Computed values

[ωB97M-V/SMD//B3LYP-D4] aqueous cleavage of the Si-O bond of Si(OH)3-OPO(OH)2 (a cluster model of phosphosilicate glass) by HO2⁻ (keeping its O-O bond), 3 additional explicit water molecules, 1 M etchant, associative mechanism (remark: this method missed its lab check): gas-phase electronic part of the Gibbs energy barrier at 25 °C = 72.3 kJ/mol, continuum solvation part of the Gibbs energy barrier at 25 °C = -8.3 kJ/mol, zero-point part of the Gibbs energy barrier at 25 °C = -6.5 kJ/mol, thermal enthalpy part of the Gibbs energy barrier at 25 °C = -4.9 kJ/mol, entropic (-TΔS) part of the Gibbs energy barrier at 25 °C = 11.4 kJ/mol
[r2SCAN on r2SCAN+rVV10 geometries] bare TiN (100) substrate, Si atom (in SiH3; bonded to 3 H, and to N of the surface) of reacted SiH3Cl (split into SiH3 (on N and Ti) and Cl (on Ti)), areal coverage of 0.86 per square nanometer (remark: other products may be lower): Bader charge of Si (ground state) = 2.70 e, Bader charge of Si (with the core hole, counting its charge) = 1.87 e, adsorbate's gain of Bader electrons with the core hole (which overstates the charge transfer) = 0.79
[TASK on r2SCAN geometries] GaAlAs₂ (space group P-4m2) in which Mg replaces 3.12% of the Ga atoms (3.4×10²⁰ cm⁻³), ordered-alloy model without spin-orbit coupling, periodic arrangement of neutral dopant atoms, undoped bulk r2SCAN cell dimensions (remark: not checked against measurements): shift of the valence band edge on doping (aligned at the host's cores) = 0.042 eV, spectral weight kept by the valence band edge = 96 %, share of the valence band edge on Mg = 0.3 %, shift of the conduction band edge on doping (aligned at the host's cores) = 0.053 eV, spectral weight kept by the conduction band edge = 94 %, share of the conduction band edge on Mg = 0.1 %
[transition-state theory with Eckart tunneling on ωB97M-V//ωB97X-D3(BJ)] gas-phase reaction MoCp2 + Si(OH)(CH3)(OSiH3)2 → MoH(OSi(CH3)(OSiH3)2)Cp2, second reactant: a molecular model of a silanol beside a methyl; surface modeled: a low-k organosilicate (remark: not checked against measurements; needs a change of spin, so may be far slower; another path, which needs no crossing of spins, may set the rate): log10 of the reaction probability per collision (100 °C, singlet path, high-pressure limit) = -11.5, log10 of the reaction probability per collision (200 °C, singlet path, high-pressure limit) = -10.8, log10 of the reaction probability per collision (300 °C, singlet path, high-pressure limit) = -10.4, log10 of the reaction probability per collision (400 °C, singlet path, high-pressure limit) = -10.0
[r2SCAN] TaN (P-62m), B migration by the interstitial mechanism, at rest B takes a site of N and pushes that atom out, at the highest saddle for diffusion in three dimensions, B next to 1 N, host N displaced off the lattice sites: Bader charge of B = -0.04 e, Bader volume of B = 6.9 Å³
[DD-RSH-CAM] ordered Mg₀.₇₅Cd₀.₂₅Te (#215), Cu_Cd defect, atomically ordered alloy (remark: spin-orbit coupling matters here, and is left out; a charge may not be stable; less sure for a partly filled d or f shell; this method missed its lab check): transition level above valence band (0/-1) = 1.57 eV, transition level below conduction band (0/-1) = 1.78 eV
[r2SCAN] amorphous oxide with a metal composition of In:Ga:Zn = 2:1:1, O atom (neighbours Ga at 1.84 Å (which has 4 O), Ga at 1.92 Å (5 O), In at 2.09 Å (3 O); 3.46 Å from the defect) at an O vacancy holding one H (charge 0; as H on metal; the missing O was bonded to 2 In and 1 Ga; nearest metals In at 1.7 Å, Ga at 2.0 Å, In at 2.2 Å, Zn at 3.8 Å and In at 3.9 Å) (remark: a learned potential made the glass; it may ionize in a larger cell; this form is never the stable one in HSE06): net s spin on the atom (in its PAW sphere) = 0.004 electrons, net p spin on the atom (in its PAW sphere) = 0.047 electrons
[r2SCAN on r2SCAN+rVV10 geometries] amorphous Al₂O₃ surface with F at an areal density of 7.2 atoms/nm², surface Al atom (bonded to 3 O and F, and to F of the adsorbate; 3.2 Å below the adsorbate-free surface's top heavy atom) beside reacted F2 (split into 2 × F (on Al)), areal coverage of 0.90 per square nanometer (remark: one small patch, and a learned potential made the glass; the surface is metastable, as it has a lower form; other products may be lower): Bader charge of Al (ground state) = 2.52 e, Bader charge of Al (with the core hole, counting its charge) = 3.04 e
[r2SCAN] amorphous In-Zn oxide (In:Zn = 1:1), O atom (bonded to 1 In and 2 Zn; 2.95 Å from the defect) at interstitial H (charge -1; as H on metal; nearest metals Zn at 1.6 Å, In at 2.0 Å, Zn at 2.4 Å, Zn at 2.7 Å and Zn at 3.1 Å) (remark: such values missed their lab check; a learned potential made the glass; usually not the lowest form at this charge; includes a lasting rearrangement of the glass): quadrupole coupling C_Q of ¹⁷O = -4.27 MHz, field-gradient asymmetry η = 0.75
[r2SCAN on r2SCAN+rVV10 geometries] unsupported (110) nanosheet comprising 8 cationic layers of t-HfO₂ (P42/nmc), 2 oxygen per 26 Å² of each face exchanged for 2 fluorine apiece, indices for lattice parameters 3.6, 3.6 and 5.2 Å (remark: not checked against measurements; the bare film is only metastable; it may have no barrier to the lower form; only metastable): energy change from the bare film (per O replaced by 2 F, taking up HF and giving off H2O, negative if favorable) = -2.841 eV
[r2SCAN] wurtzite GaN (#186), Rh_Ga defect, charge state +2: Bader charge of N (mean over 3 atoms 1.9 Å from the defect's centre) = -1.29 e, Bader charge of N (one atom 2.0 Å from the defect's centre) = -1.31 e, Bader charge of N (one atom 3.2 Å from the defect's centre) = -1.61 e, Bader charge of Ga (mean over 10 atoms 3.2 Å from the defect's centre) = 1.61 e
[RPBE//rev-vdW-DF2] CH₃* on CO-precovered Mo(321), 9.0 CO nm⁻², surface cell area 1.11 nm² (remark: the same calculation in rev-vdW-DF2 missed its lab check on clean surfaces; the layer has a lower arrangement that the search missed; the search may have missed a lower arrangement of the layer): adsorption energy (negative if bound) = -1.42 eV